{"formula": "orthorhombic TiZrSrBaO6", "sg": "Pmm2", "xc": "PBE", "remark": "doubtful", "reciprocal of the direction-averaged inverse hole effective mass [m_e]": 1.313}
{"formula": "Ga2PAs", "sg": "Cm", "xc": "r²SCAN", "reciprocal of the direction-averaged inverse hole effective mass [m_e]": 0.205}
{"formula": "orthorhombic Ti2N2O", "sg": "Cmc2_1", "xc": "optB86b-vdW", "remark": "doubtful", "reciprocal of the direction-averaged inverse hole effective mass [m_e]": 1.972}
{"formula": "orthorhombic ordered AlP0.25As0.75", "sg": "Amm2", "case": "cell parameters taken from Ga4PAs3", "xc": "PBE", "reciprocal of the direction-averaged inverse hole effective mass [m_e]": 0.250}
{"formula": "orthorhombic SnF2Br2", "sg": "Cmmm", "case": "-2.4% isotropic strain within the (010) plane", "xc": "r2SCAN+D3(BJ)", "remark": "doubtful", "reciprocal of the direction-averaged inverse hole effective mass [m_e]": 2.697, "E_strain [meV per atom]": 13.71}
{"formula": "cubic HfZrSrBaO6", "sg": "F-43m", "xc": "r²SCAN", "remark": "doubtful", "reciprocal of the direction-averaged inverse hole effective mass [m_e]": 1.262}
{"formula": "monoclinic Al3GaIn2P6", "sg": "Cm", "xc": "PBE", "reciprocal of the direction-averaged inverse hole effective mass [m_e]": 0.264}
{"formula": "cubic HfZrSr2O6", "sg": "Fm-3m", "xc": "PBEsol", "remark": "doubtful", "reciprocal of the direction-averaged inverse hole effective mass [m_e]": 1.237}
{"formula": "monoclinic Nb4LiNa3O12", "sg": "C2", "xc": "r2SCAN+D3(BJ)-ATM", "remark": "doubtful", "reciprocal of the direction-averaged inverse hole effective mass [m_e]": 3.559}
{"formula": "rhombohedral In2O3", "sg": "R-3", "case": "+1.8% [0001]/[11-20] shear strain", "xc": "PBEsol", "remark": "doubtful", "reciprocal of the direction-averaged inverse hole effective mass [m_e]": 1.855}
{"formula": "monoclinic ordered W0.5Mo0.5S2", "sg": "Cm", "xc": "GFN1-xTB (tight binding)", "reciprocal of the direction-averaged inverse hole effective mass [m_e]": 0.757}
{"formula": "trigonal Al3As2Sb", "sg": "P3m1", "xc": "revPBE+D3(BJ)", "reciprocal of the direction-averaged inverse hole effective mass [m_e]": 0.245, "G_Hill [GPa]": 37.81, "Young's modulus E in the Hill approximation [GPa]": 95.83, "elastic stiffness constant C11 [GPa]": 126.0, "elastic stiffness constant C12 [GPa]": 42.50}